{"formula": "Hf36Al18BN18", "sg": "P-6m2", "case": "NSP calculation", "xc": "DFT-r2SCAN", "formation enthalpy [eV per atom]": -1.13}
{"formula": "Sr3Ga2O6", "sg": "P21/c", "xc": "DFT-r2SCAN", "formation enthalpy [eV per atom]": -2.59}
{"formula": "Ba8Ca8La8Bi7AsO48", "sg": "C2/m", "xc": "r2SCANh", "formation enthalpy [eV per atom]": -2.63}
{"formula": "Al5As3S3", "sg": "Pmm2", "xc": "HSE06+D3", "formation enthalpy [eV per atom]": -0.81}